* LaScGeI2, sheet: PBE (remark: doubtful) IP 4.76 eV
* ZrSnS<sub>4</sub>, atomically thin sheet: AM05 IP 6.49 eV
* WMoS<sub>4</sub>, atomically thin sheet, biaxial strain ε<sub>∥</sub> = +1.5%: revPBE IP 5.62 eV
* SnS, atomically thin sheet, biaxial strain ε<sub>∥</sub> = -1.5%: LDA IP 4.62 eV
* SnGeSe<sub>4</sub>, atomically thin sheet, biaxial strain ε<sub>∥</sub> = +2.4%: PBEsol IP 5.97 eV
* Ga<sub>2</sub>SeS, atomically thin sheet: PBE (remark: doubtful) IP 6.13 eV
* BiAsSe<sub>2</sub>Te, atomically thin sheet: HSE03 (remark: doubtful) IP 6.13 eV
* In<sub>4</sub>TeSe<sub>2</sub>S, atomically thin sheet: WC (remark: doubtful) IP 5.62 eV
* Sb2OTe2, sheet, -0.75% biaxial strain in its plane: HSE06@PBE IP 4.97 eV
* SnGeTe<sub>2</sub>, atomically thin sheet: PBE (remark: doubtful) IP 3.82 eV
* CuInTe<sub>2</sub>, atomically thin sheet: PBEsol+D3(BJ) IP 4.43 eV
* Hf<sub>2</sub>Se<sub>3</sub>S, atomically thin sheet: r2SCAN IP 5.91 eV
* MoTe<sub>2</sub>, atomically thin sheet: PBEsol IP 4.89 eV
* InGaSeTe, atomically thin sheet, biaxial strain ε<sub>∥</sub> = +2.4%: PBEsol (remark: doubtful) IP 5.20 eV
* GeSe, atomically thin sheet, +3% uniaxial strain along the shortest lattice vector: HSE06 IP 4.59 eV
* WSeTe, atomically thin sheet, biaxial strain ε<sub>∥</sub> = +0.5%: HSE06 (remark: doubtful) IP 5.64 eV
* Zr<sub>2</sub>S<sub>3</sub>Se, atomically thin sheet: r2SCAN+rVV10 IP 6.48 eV
* SnSSe, atomically thin sheet: HSE03 IP 6.51 eV
* HfZrSe<sub>4</sub>, atomically thin sheet, biaxial strain ε<sub>∥</sub> = +1%: PBE IP 5.57 eV
* GeBiSbTe4, 2D slab, uniaxial ε = +3% along the shortest lattice translation: LDA (remark: doubtful) IP 4.61 eV
* WCrO<sub>6</sub>, atomically thin sheet, at the lattice parameters of WMoO<sub>6</sub>: PBE (remark: doubtful) IP 7.65 eV
* SiP, atomically thin sheet, biaxial strain ε<sub>∥</sub> = +1%: HSE06@PBE IP 6.16 eV
* CdCl2, sheet: HSE06@PBE IP 8.95 eV
* BiVBr<sub>6</sub>, atomically thin sheet: PBE IP 5.81 eV
* MoS2, sheet: PBEsol IP 5.94 eV
* HAlO<sub>2</sub>, atomically thin sheet, +2.4% in-plane uniaxial strain perpendicular to the shortest lattice vector, other dimensions fixed: revPBE IP 5.91 eV
* BiSbSeTe<sub>2</sub>, atomically thin sheet, uniaxial strain of +1.6% in the sheet plane, transverse to the shortest primitive vector: HSE06@PBE (remark: doubtful) IP 5.56 eV
* Bi<sub>3</sub>SbTe<sub>6</sub>, atomically thin sheet, biaxial strain ε<sub>∥</sub> = +3%: PBE+D3 IP 5.35 eV
* SnSe<sub>2</sub>, atomically thin sheet: PBEsol IP 5.98 eV
* SnGeS<sub>4</sub>, atomically thin sheet, uniaxial strain of +2% in the sheet plane, transverse to the shortest primitive vector: WC IP 6.86 eV
* CaI<sub>2</sub>, atomically thin sheet: HSE06 IP 7.35 eV
* CrMoO<sub>6</sub>, atomically thin sheet, biaxial strain ε<sub>∥</sub> = +0.5%: LDA+U (remark: doubtful) IP 8.77 eV